Within r2SCAN, an O atom (neighbours Ga at 1.85 Å (which has 4 O), Zn at 2.00 Å (4 O), In at 2.09 Å (6 O), Zn at 2.14 Å (5 O); 2.42 Å from the defect) at interstitial H (charge -1; as H on metal; nearest metals Zn at 1.6 Å, Zn at 1.7 Å, Ga at 2.5 Å, Ga at 2.8 Å and In at 3.5 Å) in non-crystalline InGaZnO4 (remark: such values missed their lab check; a learned potential made the glass; usually not the lowest form at this charge; includes a lasting rearrangement of the glass) is found to have an oxygen-17 quadrupolar coupling C_Q of -2.37 MHz and a η (EFG) of 0.28.